[r2SCAN+rVV10 shifted to the HSE06 gap] C18H20N6O10 (C2, no. 5): theoretical onset–gap separation (E_onset − E_gap) = 0.17 eV, photon energy at which the direct absorption coefficient reaches 10 μm⁻¹ = 3.05 eV, α_dir(589 nm) = 0.00 per μm, η_max of an ideal 0.5 μm thick solar cell (direct transitions only) = 3.7 %
[r2SCAN+U+rVV10 shifted to the HSE06 gap] CuMnCl6 (C2/m, no. 12): theoretical onset–gap separation (E_onset − E_gap) = 0.16 eV, photon energy at which the direct absorption coefficient reaches 10 μm⁻¹ = 2.58 eV, α_dir(589 nm) = 2.0 per μm, η_max of an ideal 0.5 μm thick solar cell (direct transitions only) = 22.9 %
[r2SCAN+U shifted to the HSE06 gap] InTiF5 (Immm, no. 71): theoretical onset–gap separation (E_onset − E_gap) = 0.64 eV, photon energy at which the direct absorption coefficient reaches 10 μm⁻¹ = 3.20 eV, α_dir(589 nm) = 0.00 per μm, η_max of an ideal 0.5 μm thick solar cell (direct transitions only) = 3.0 %
[r2SCAN+rVV10 shifted to the HSE06 gap] Rb2TaBr5Cl (I4mm): theoretical onset–gap separation (E_onset − E_gap) = 0.28 eV, photon energy at which the direct absorption coefficient reaches 10 μm⁻¹ = 2.67 eV, α_dir(589 nm) = 0.27 per μm, η_max of an ideal 0.5 μm thick solar cell (direct transitions only) = 6.5 %
[r2SCAN+rVV10 shifted to the HSE06 gap] YScTe3 (P2_1/m, no. 11): theoretical onset–gap separation (E_onset − E_gap) = 0.55 eV, photon energy at which the direct absorption coefficient reaches 10 μm⁻¹ = 1.83 eV, α_dir(589 nm) = 14 per μm, η_max of an ideal 0.5 μm thick solar cell (direct transitions only) = 22.0 %
[r2SCAN+U shifted to the HSE06 gap] CaMnO3 (Cmcm, no. 63): theoretical onset–gap separation (E_onset − E_gap) = 0.46 eV, photon energy at which the direct absorption coefficient reaches 10 μm⁻¹ = 2.60 eV, α_dir(589 nm) = 0.00 per μm, η_max of an ideal 0.5 μm thick solar cell (direct transitions only) = 11.2 %
[r2SCAN shifted to the HSE06 gap] NaNbSe2 (P6_3/mmc, no. 194): theoretical onset–gap separation (E_onset − E_gap) = 0.54 eV, photon energy at which the direct absorption coefficient reaches 10 μm⁻¹ = 1.55 eV, α_dir(589 nm) = 41 per μm, η_max of an ideal 0.5 μm thick solar cell (direct transitions only) = 17.5 %
[r2SCAN+rVV10 shifted to the HSE06 gap] Sn2Se3 (Pnma, no. 62): theoretical onset–gap separation (E_onset − E_gap) = 0.23 eV, photon energy at which the direct absorption coefficient reaches 10 μm⁻¹ = 1.87 eV, α_dir(589 nm) = 17 per μm, η_max of an ideal 0.5 μm thick solar cell (direct transitions only) = 17.4 %